DFT results

Task: estimate the PBEsol0 result for TaAsO₅ (C2/c).
Answer: theoretical band gap E_g 5.96 eV

Task: estimate the PBE result for a 2D sheet of BiSb₃Se₂Te₄.
Answer: valence band maximum below the vacuum level 5.11 eV

Task: estimate the PBEsol result for ordered Zn₀.₇₅Cd₀.₂₅SeO₃ (P-1).
Answer: electron band mass 0.64 m₀

Q: What does PBE give for the (001) surface of FeB (Cmcm) (7.4 Å film)?
A: The density of electronic states g(E) within roughly 0.2 eV on either side of the Fermi level is 0.818 states/eV per atom, the spin polarisation in the vicinity of the Fermi level is -54.15 % and the largest local spin magnetic moment μ_spin is 1.757 μ_B.

Task: estimate the LDA result for the (010) surface of TiVSi4 (P21/m) (7.1 Å film).
Answer: WF 4.54 eV

Task: estimate the PBE result for the (100) surface plane of ordered Zr₀.₅Ti₀.₅O₂ (P2₁) (4.8 Å thick layer) (remark: doubtful: it includes the strain energy of another functional's geometry).
Answer: surface energy γ 1.14 J/m^2

Task: estimate the r²SCAN result for BaSrHfTiO6 (Pmm2).
Answer: G_VRH 96.80 GPa, aggregate Young's modulus Y (VRH) 240.5 GPa, ω_max(Γ) of the simulation cell 793.5 cm⁻¹, Voigt-Reuss-Hill Poisson ratio ν_VRH 0.242, polycrystalline P-wave velocity 6.481 km/s and shear sound speed (polycrystalline) 3.781 km/s

Task: estimate the r2SCAN+D3(BJ) result for a 2D sheet of Sb₃GaSeS₃Te₂ (remark: doubtful).
Answer: valence band maximum below the vacuum level 4.98 eV